## HgO (Imm2)
PBE0 results
remark: doubtful: the step to a band edge, which was taken from another method's bands, may not hold here
theoretical direct gap Eg,dir: 1.390 eV

## ordered Ga0.75Al0.25P0.75As0.25 (Cm)
PBE+D4 results
theoretical direct gap Eg,dir: 1.476 eV